First-principles data

initially bare TiN(100), then modified (N replaced by O: 1.4 per nm²), recoil ejection of TiO from the surface, kick along the outward normal to the group TiO as a whole with ligands that it shared with its neighbours, which has 4 Ti-N and 4 O-Ti bonds to the surface and whose Ti lies 0.20 Å below the highest atom, 0.71 nm² cell at 0 K, one trajectory after a recoil of 11.17 eV
functional: r²SCAN molecular dynamics
E_kin,⊥(TiO) at t = 9.22 fs: 9.84 eV
E_kin,⊥(TiO) at t = 19.4 fs: 7.94 eV
E_kin,⊥(TiO) at t = 30.78 fs: 5.46 eV
E_kin,⊥(TiO) at t = 44.48 fs: 3.34 eV
E_kin,⊥(TiO) at t = 60.38 fs: 2.33 eV
E_kin,⊥(TiO) at t = 82.83 fs: 1.38 eV